Calculated properties

With GGA-PBEsol, we obtain for Pd3HgO6 (Cmmm) an enthalpy of formation of -0.5 eV atom⁻¹.
Calculations on NaHSe (R3m) with DFT-LDA yield an enthalpy of formation of -0.6 eV atom⁻¹. Measurements on NaHSe (phase not stated) find a formation enthalpy of -27.8 kcal/mol (298 K).
With r2SCAN meta-GGA, we obtain for Hf2TaC3 (I4/mmm) an enthalpy of formation of -1.0 eV atom⁻¹.
With HSE06 hybrid DFT, we obtain for CaLaPdAg (F-43m) an electronic density of states near the Fermi level (within about 0.2 eV) of 0.551 states/eV per atom, a mean carrier speed at the Fermi energy of 5.804 10⁵ m/s, a Voigt–Reuss–Hill shear modulus of 20.23 GPa, a modulus of elasticity (Hill average) of 53.95 GPa, an elastic stiffness coefficient c11 of 83.38 GPa and an elastic stiffness coefficient c12 of 39.31 GPa.
With r2SCAN meta-GGA, we obtain for hcp Ag (+4.5% shear, axes [0001] and [11-20]) a mean nearest-neighbour distance of 2.871 Å, a min. Ag–1NN distance of 2.871 Å and a distance from silver to the furthest atom in its first coordination sphere of 2.977 Å.
Calculations on SnSi2Ge3 (Cm) ((001) in-plane biaxial strain of -1%) with HSE06 hybrid DFT yield a calculated direct band gap of 1.159 eV, an energy relative to the unstrained structure of 2.310 meV per atom and a half-trace of the in-plane stress tensor (compression negative) of -1.592 GPa.
Calculations on In3GaBi4 (I-42m) with PET-OMat-S (machine-learned potential) yield an enthalpy of formation of 0.0 eV atom⁻¹.
With r²SCAN+rVV10, we obtain for NaPbIrH6 (P3m1) a calculated direct band gap of 2.666 eV.
With r2SCAN meta-GGA, we obtain for B2PBi (R3m) a Voigt–Reuss–Hill shear modulus of 92.44 GPa, a modulus of elasticity (Hill average) of 217.7 GPa, an elastic stiffness coefficient c11 of 239.8 GPa, an elastic stiffness coefficient c12 of 50.61 GPa, an elastic stiffness coefficient c13 of 38.13 GPa and an elastic stiffness coefficient c33 of 280.5 GPa.
Calculations on RbKMgO2 (I4mm) with AFQMC yield a cohesive energy (E_coh) of 3.260 eV atom⁻¹.
Calculations on Ca3Mg2Cu2P4 (P-3m1) with GGA-PBEsol (remark: doubtful: the gap is so narrow that the bands may be inverted) yield an electron effective mass of 0.47 m_0.
Calculations on CaMnRhP2 (I-4m2) (-1% uniaxial strain parallel to [100]) with PBEsol+DMFT yield a calculated energy band gap of 0.0 eV.
With Hartree-Fock, we obtain for LiTaIrAl (F-43m) (pressurized to 4 GPa) a calculated direct band gap of 7.176 eV.
Calculations on α-SrSiO3 (C2/c) ((100) in-plane biaxial strain of -0.8%) with r²SCAN50 yield a calculated energy band gap of 9.7 eV.
Calculations on A15 V3Au with HSE06 hybrid DFT yield a calculated energy band gap of 0.0 eV. Measurements on it find a band gap of 0 eV (A15, a metal, no gap).
Calculations on CuAl3P2Se2 (P-4m2) (+2% biaxial strain in the (001) plane) with r²SCAN+D3(BJ)-ATM (remark: doubtful) yield a ⟨ε∞⟩ of 7.198 and a zero-frequency electronic refractive index (directional average) of 2.683.
Calculations on rhombohedral LaFeO3 (-3% strain along [0001], no Poisson relaxation) with PBEsol+DMFT yield a maximum long-time d-shell magnetic moment in the paramagnetic phase of 4.613 μB and a highest instantaneous on-site magnetic moment of the d electrons of 4.648 μB.
Calculations on YAgAl (P-62m) (lattice parameters set to YCuAl values) with DFT-LDA yield an electronic density of states near the Fermi level (within about 0.2 eV) of 0.455 states/eV per atom.
With HSE06 hybrid DFT, we obtain for K2Li4BiAs (Pmm2) an enthalpy of formation of -0.6 eV atom⁻¹.
With DFT-LDA, we obtain for La2CuO2 (I4/mmm) a volume per atom of 20 A^3/atom.
With r2SCAN meta-GGA, we obtain for Cs2PuBr3Cl3 (P1) (remark: doubtful: it includes the strain energy of another functional's geometry) an enthalpy of formation of -2.1 eV atom⁻¹.
Calculations on WRu4Al3 (I4/mmm) with HSE06 hybrid DFT yield a frequency of the lowest Γ-point optical mode (negative values denote imaginary frequencies) of 145.4 cm⁻¹.
With r2SCAN meta-GGA, we obtain for Tl2SnTe (I-42d) (remark: without LO-TO splitting) an ω_max(Γ) of 160 cm⁻¹.
With r2SCAN meta-GGA, we obtain for AgIn2PSe2 (I-4m2) (remark: without LO-TO splitting) an ω_max(Γ) of 313 cm⁻¹.